{"formula": "cubic silicon carbide", "sg": "F-43m", "case": "substitutional Sc on the Si site at the Si core of a Lomer dislocation, Burgers vector 1/2⟨110⟩, line along ⟨110⟩, glide plane (001), core structure: 5/7 ring, one defect per 12.3 Å of line", "xc": "r²SCAN", "remark": "not checked against measurements; the crystal between the cell's cores is strongly sheared", "transition level above the bulk valence band (0/-1, in the bulk) [eV]": 0.31}